{"formula": "Cs2PuCl4", "sg": "I4/mmm", "xc": "r2SCAN+U", "modulus of the Pu atomic spin moment with SO coupling [Bohr magnetons]": 5.24, "total spin moment M_spin with spin–orbit coupling (SOC) [μB per formula unit]": 5.88}
{"formula": "NaBaZrF7", "sg": "Pnma", "xc": "DFT-r2SCAN", "hole eff. mass (a direction) [m_0]": 9.5, "mh* (∥ b) [m_0]": 27}
{"formula": "TbNiGa2", "sg": "Cmcm", "xc": "DFT-r2SCAN", "optical reflectivity R at 450 nm [%]": 46, "optical reflectivity R at 550 nm [%]": 51, "optical reflectivity R at 633 nm [%]": 61, "optical reflectivity R at 650 nm [%]": 62}
{"formula": "BaInSn", "sg": "P-6m2", "xc": "DFT-r2SCAN", "nearest-neighbour bond length d(In–Sn) [Å]": 2.82, "nearest-neighbour bond length d(Ba–In) [Å]": 3.82}
{"formula": "LaScCu2Si2", "sg": "P-3m1", "xc": "DFT-r2SCAN", "ħω_p [eV]": 2.78, "rms band velocity at the Fermi level [×10⁵ m/s]": 3.98, "interconnect figure of merit ρλ [×10⁻¹⁶ Ω m²]": 27.6, "smallest intraband plasma frequency [eV]": 1.92, "maximum plasma frequency [eV]": 3.13, "figure of merit ρλ along the optimal transport axis [×10⁻¹⁶ Ω m²]": 23.1}
{"formula": "PdPt5P", "sg": "P4/mmm", "xc": "DFT-r2SCAN", "ħω_p [eV]": 5.21, "rms band velocity at the Fermi level [×10⁵ m/s]": 4.58, "interconnect figure of merit ρλ [×10⁻¹⁶ Ω m²]": 9.56, "smallest intraband plasma frequency [eV]": 4.30, "maximum plasma frequency [eV]": 5.61, "figure of merit ρλ along the optimal transport axis [×10⁻¹⁶ Ω m²]": 8.43}
{"formula": "Na3CeV2Se6", "sg": "C2/m", "xc": "DFT-r2SCAN", "μ_Ce [Bohr magnetons]": 0.55, "μ_V [Bohr magnetons]": 2.11}
{"formula": "Mg3Pt4Ga4", "sg": "Immm", "xc": "DFT-r2SCAN", "N(EF) with SOC [per eV per atom]": 0.37}